DFT results

Task: estimate the DFT (LDA) result for Mn₂AlB₂ MAB phase (spins ferromagnetic) (remark: doubtful: it includes the strain energy of another functional's geometry).
Answer: formation energy per atom -0.50 eV per atom

Task: estimate the DFT-PBEsol result for Sn₃C₂Ge (space group P3m1).
Answer: formation energy per atom 0.66 eV per atom

Q: What does DFT (r2SCAN) give for Pb₃ZrTi₂O₉ (space group P4/mmm) (remark: doubtful: it includes the strain energy of another functional's geometry)?
A: The formation energy per atom is -2.61 eV per atom.

Q: What does DFT (LDA) give for SnZnO2 (space group Pmma)?
A: The formation energy per atom is -1.24 eV per atom.

Q: What does PET-OMat-S (machine-learned potential) give for AgAl₄ (space group I4/mmm)?
A: The formation energy per atom is -0.01 eV per atom.

Q: What does PBE+D3(BJ) give for MoReS₂Se₂ (space group P6̄m2)?
A: The formation energy per atom is -0.53 eV per atom.

Task: estimate the DFT (r2SCAN) result for Mn₅CdS (space group P4/mmm) (remark: doubtful: it includes the strain energy of another functional's geometry).
Answer: formation energy per atom 0.05 eV per atom

Q: What does DFT-PBE give for InGa₂SbAs₂ (space group P3m1) (remark: doubtful: it includes the strain energy of another functional's geometry)?
A: The formation energy per atom is -0.22 eV per atom.

Task: estimate the revPBE result for SnSi₂Ge₃ (space group Cc).
Answer: formation energy per atom 0.05 eV per atom

Task: estimate the optB88-vdW result for KInP₂S₇ (space group C2).
Answer: formation energy per atom -0.75 eV per atom

Q: What does LAK give for ScTaO4 (space group P-4m2) (remark: doubtful: it includes the strain energy of another functional's geometry)?
A: The formation energy per atom is -3.40 eV per atom.

Task: estimate the DFT-PBE result for WZr4C5 (space group R-3m).
Answer: formation energy per atom -0.75 eV per atom

Task: estimate the DFT-PBEsol result for CrNbCN (space group R3m).
Answer: formation energy per atom -0.59 eV per atom

Q: What does SCAN give for Ni₂Ti₂As₃F₃ (space group R3) (remark: doubtful: it includes the strain energy of another functional's geometry)?
A: The formation energy per atom is -1.30 eV per atom.

Q: What does DFT-PBE give for PtAgCu3 (space group R3m)?
A: The formation energy per atom is 0.00 eV per atom.

Task: estimate the DFT (r2SCAN) result for GeSb₂SeTe₃ (space group Imm2).
Answer: formation energy per atom -0.06 eV per atom

Task: estimate the PBE+U result for NaLi₃Mn₄O₈ (space group C2/m).
Answer: formation energy per atom -2.09 eV per atom

Q: What does DFT (LDA) give for Hf₃Ti₂WN₆ (space group Pm) (remark: doubtful: it includes the strain energy of another functional's geometry)?
A: The formation energy per atom is -1.83 eV per atom.

Q: What does DFT-PBEsol give for MgIr₄O₈ (space group R3m)?
A: The formation energy per atom is -0.72 eV per atom.

Task: estimate the DFT (r2SCAN) result for ScAlN₂ (space group P3m1).
Answer: formation energy per atom -1.69 eV per atom

Task: estimate the DFT (r2SCAN) result for ScBi₂AlO₆ (space group P6̄m2).
Answer: formation energy per atom -2.25 eV per atom

Q: What does DFT-PBEsol give for LiHg3Ga3Bi (space group P4mm)?
A: The formation energy per atom is -0.06 eV per atom.

Task: estimate the DFT-PBEsol result for Sn₄SiGe₅ (space group R3m).
Answer: formation energy per atom 0.10 eV per atom

Q: What does DFT (LDA) give for Ge₂BiIn₃Se₈ (space group C222)?
A: The formation energy per atom is -0.29 eV per atom.

Q: What does DFT-PBEsol give for AuGaAlP₃ (space group P3m1)?
A: The formation energy per atom is -0.21 eV per atom.

Task: estimate the DFT-PBE result for Cd₄Sb₂O (space group I4/mmm).
Answer: formation energy per atom -0.18 eV per atom

Task: estimate the PET-OMAD-S (machine-learned potential) result for Ti6InPb (space group P-6m2).
Answer: formation energy per atom -0.15 eV per atom

Task: estimate the MACE-MPA-0+D3(BJ) (machine-learned potential) result for Ge₂CO₂ (space group I4̄m2).
Answer: formation energy per atom -0.78 eV per atom

When WSnO4 (phase not stated) is measured, the formation enthalpy is -1163 kJ/mol, or -2.009 eV/atom (298 K).
Q: What does DFT-PBEsol give for WSnO₄ (space group Cmmm)?
A: The formation energy per atom is -1.73 eV per atom.

In experiments on NbN (ε, hexagonal, P63/mmc), the formation enthalpy is -234 kJ/mol, or -1.21 eV/atom.
Task: estimate the DFT-PBEsol result for NbN (space group P6₃mc) (remark: doubtful: it includes the strain energy of another functional's geometry).
Answer: formation energy per atom -0.91 eV per atom

Q: What does DFT-PBEsol give for Mo₂Pd₂NiSi₄ (space group P3m1)?
A: The formation energy per atom is -0.09 eV per atom.

Q: What does DFT (LDA) give for TaNbAsP (space group Cm) (remark: doubtful: it includes the strain energy of another functional's geometry)?
A: The formation energy per atom is -0.87 eV per atom.